We ran B3LYP-D4/C-PCM on the first transition structure for scission of the Si-Ge bond of Si(SiH$_3$)$_2$(OH)-GeH$_3$, a molecular model of SiGe, by the F⁻ ion in water (3 further explicit waters, etchant at 1 mol/L, associative path; at this point: Si-F forms) and found that its d(Si–Ge) for the bond to the leaving group is 2.432 Å, its imag. freq. (abs. value) is 104 cm^-1, its Si-F distance (forming bond) is 2.232 Å and its angle between the forming bond and the leaving-group bond is 176 degrees.
We ran DFT-r2SCAN on the O atom (of those within 4 Å) whose 1s level changes most at an O vacancy (charge +2) in amorphous oxide of Ga and Zn in the atomic ratio 2:1 (remark: such values missed their lab check; a learned potential made the glass; some sites include a lasting rearrangement of the glass) and found that its average absolute ¹⁷O quadrupole coupling constant C_Q for 6 sites is 4.71 MHz, its smallest magnitude of C_Q = e²qQ/h for ¹⁷O among 6 sites is 3.19 MHz, its ¹⁷O C_Q magnitude (max of 6 sites) is 5.91 MHz and its standard deviation (1σ) of the magnitude of the ¹⁷O quadrupolar coupling constant C_Q over 6 sites is 1.13 MHz.